Computed values

[r2SCAN+rVV10] BaMgBiI [R-3m, no. 166]: electron DOS effective mass = 1.2 m_e, conduction-band effective DOS at 300 K = 3.4e+19 per cm³, energy distance from the lowest conduction band to the next = 0.25 eV, valence-band hole effective mass = 1.1 m_e, hole DOS effective mass = 2.3 m_e, N_v at 300 K = 8.6e+19 per cm³